Simulation summary

Within LDA on r2SCAN+rVV10 geometries, the 180° domain wall on (010) in polar orthorhombic (Pca21) HfO2 (with the tetragonal pattern reversed and the polar layers in register, which is locally Pbca, strained across the polar axis by 0% along a and -1.5% along b) (remark: not checked against measurements) is found to have a wall energy of -57.8 mJ/m² and a barrier for the whole wall to move one step (with oxygen crossing the cation plane) of 226.9 mJ/m².
the (110) 180° DW in polar Pca21-phase Hf$_{0.5}$Zr$_{0.5}$O$_{2}$ (with the tetragonal pattern kept and the polar layers in register, cations ordered in planes that alternate along a) was studied in DFT (r2SCAN) (remark: not checked against measurements), where its wall energy equals 320.8 mJ/m², its barrier for the whole wall to move one step (with oxygen staying in its cation tetrahedron) equals 55.6 mJ/m² and its change in polarization across the wall (with oxygen staying in its cation tetrahedron) equals 103.9 μC/cm².
Within DFT (r2SCAN), the (010) 180° DW in polar Pca21-phase ZrO$_{2}$ (tetragonal distortion pattern preserved, polar layers aligned, strain perpendicular to the polar axis of 0% along a and +3% along b) (remark: not checked against measurements) is found to have a wall energy of 238.6 mJ/m², a barrier for the whole wall to move one step (with oxygen staying in its cation tetrahedron) of 14.8 mJ/m² and a change in polarization across the wall (with oxygen staying in its cation tetrahedron) of 92.8 μC/cm².
Within DFT-PBEsol, a 180° ferroelectric domain wall lying in the (10$\bar{1}$0) plane of wurtzite GaN ((10-10) inversion domain boundary, IDB* structure, ε$_{xx}$ = ε$_{yy}$ = +1% with z ∥ c) (remark: not checked against measurements) is found to have a wall energy of 300.5 mJ/m², a barrier for the whole wall to move one step of 491.0 mJ/m² and a change in polarization across the wall of 260.1 μC/cm².
Within r2SCAN+rVV10, a 180° ferroelectric domain wall lying in the (21$\bar{3}$0) plane of wurtzite ZnO (at +3% biaxial strain transverse to the polar axis, IDB* domain wall, kink-to-kink distance 2½ cells, step carried by the kinks already present) (remark: not checked against measurements) is found to have a wall energy of 162.5 mJ/m², a barrier for the whole wall to move one step of 53.0 mJ/m², a field that removes the barrier for the whole wall to move at 0 K of 11 MV/cm and a change in polarization across the wall of 143.5 μC/cm².
Within r2SCAN+rVV10, the 180° domain wall on (110) in tetragonal BaTiO3 (with a and b clamped to SrTiO3) (remark: not checked against measurements) is found to have a wall energy of 21.3 mJ/m², a barrier for the whole wall to move one step of 53.3 mJ/m², a change in polarization across the wall of 86.8 μC/cm², an expansion across the wall of 0 pm and a largest Bloch-like polar displacement in the wall of 0.000 Å.
the 180° domain wall on (11-20) in wurtzite AlN (the armchair inversion boundary, at -3% biaxial strain across the polar axis) was studied in HSE06 on r2SCAN+rVV10 geometries (remark: not checked against measurements), where its wall energy equals 333.4 mJ/m² and its barrier for the whole wall to move one step equals 410.1 mJ/m².
a 180° ferroelectric domain wall lying in the (11$\bar{2}$0) plane of wurtzite ZnSe (armchair boundary between domains of opposite polarity) was studied in LDA on r2SCAN+rVV10 geometries (remark: not checked against measurements), where its wall energy equals 181.9 mJ/m² and its barrier for the whole wall to move one step equals 139.3 mJ/m².